Simulation summary

- alpha-PbMgNa₂, (101̄0) slab, film 17.8 angstroms in thickness: DFT (PBE) mean distance to the closest neighbouring atom 3.119 Å, extent of the slab's atomic coordinates along the surface normal 16.59 Å, shortest interatomic distance 2.910 Å
- PdIrGe [#129], (100) slab, film 9.7 angstroms in thickness: DFT (PBE) mean distance to the closest neighbouring atom 2.466 Å, extent of the slab's atomic coordinates along the surface normal 8.018 Å, shortest interatomic distance 2.403 Å
- monoclinic CuF2 [P21/c], (001) surface, 4.7 Å film: DFT (PBE) mean distance to the closest neighbouring atom 1.877 Å, extent of the slab's atomic coordinates along the surface normal 4.460 Å, shortest interatomic distance 1.875 Å
- Al₂CuAg₂ [#12], (001) slab, film 9.3 angstroms in thickness: DFT (PBE) mean distance to the closest neighbouring atom 2.654 Å, extent of the slab's atomic coordinates along the surface normal 7.775 Å, shortest interatomic distance 2.611 Å
- CdZnSSe [P3m1], (11-20) surface, 8.2 Å film: DFT (PBE) mean distance to the closest neighbouring atom 2.414 Å, extent of the slab's atomic coordinates along the surface normal 7.011 Å, shortest interatomic distance 2.295 Å
- NbW₂S₄Se₂ [#8], two-dimensional (2D) nanosheet, 1-layer-thick film: PBE+D3(BJ) mean distance to the closest neighbouring atom 2.447 Å, height difference Δz between the highest and lowest atoms 3.369 Å, lattice parameter a 3.261 Å, unit-cell edge length b 16.97 Å
- Al₂SiO₅ [#63], (001) slab, film 4.5 angstroms in thickness: DFT (PBEsol) mean distance to the closest neighbouring atom 1.740 Å, extent of the slab's atomic coordinates along the surface normal 2.907 Å, shortest interatomic distance 1.660 Å
- WMo6 [C2/m], (100) surface, 9.0 Å film: DFT (PBE) mean distance to the closest neighbouring atom 2.582 Å, extent of the slab's atomic coordinates along the surface normal 7.374 Å, shortest interatomic distance 2.499 Å
- B1 lead telluride, (001) slab, film 16.1 angstroms in thickness: DFT (r2SCAN) mean distance to the closest neighbouring atom 3.141 Å, extent of the slab's atomic coordinates along the surface normal 13.03 Å, shortest interatomic distance 3.074 Å
- AsGaSe2Te [Cm], sheet, 2 layers: rev-vdW-DF2 mean distance to the closest neighbouring atom 2.647 Å, height difference Δz between the highest and lowest atoms 15.98 Å, mean interlayer distance 9.486 Å
- chalcopyrite TlCuSe₂, (110) slab, film 6.2 angstroms in thickness: DFT (r2SCAN) mean distance to the closest neighbouring atom 2.410 Å, extent of the slab's atomic coordinates along the surface normal 4.512 Å, shortest interatomic distance 2.308 Å
- CuZrSi₂ [#129], (100) slab, film 7.3 angstroms in thickness: DFT (PBEsol) mean distance to the closest neighbouring atom 2.445 Å, extent of the slab's atomic coordinates along the surface normal 5.699 Å, shortest interatomic distance 2.253 Å